vitreous Ta₂O₅, reaction Ta-O + H2S → Ta-SH + H-O of one molecule with one Ta-O bond, at one 1.87 Å bond picked as typical, with the attacked Ta bonded to 6 O, and the leaving O to 2 Ta at an angle of 135° to the bond, in the product by r2SCAN+rVV10 (remark: a learned potential made the glass; other bonds change too; the molecule splits at another bond first; the attacked bond doesn't fully break) => distance from the attacked Ta to the leaving O 2.08 Å, distance from the attacked Ta to the molecule's S 2.64 Å, distance from the molecule's S to the transferred H 2.41 Å, distance from the leaving O to the transferred H 1.00 Å